Calculated properties

ordered Cd0.2Hg0.8Se0.8Te0.2 (I-4m2)
functional: PBEsol
V/N: 30 Å3/atom

PtMg2SrSi (I4mm), (100) slab, t_film = 6.6 Å
functional: HSE06
calculated electronic band gap: 0.0 eV

Mo3W4 (C2/m), (001) slab, t_film = 10.4 Å
functional: HSE06
calculated electronic band gap: 0.0 eV

ordered Cs1.5Rb0.5KSb (P3m1), calcium replacing potassium (Ca_{K}) (site 1 of 2), 1 in every 8 substituted
functional: HSE06
remark: doubtful: it includes the strain energy of another functional's geometry
substitutional energy: -0.1 eV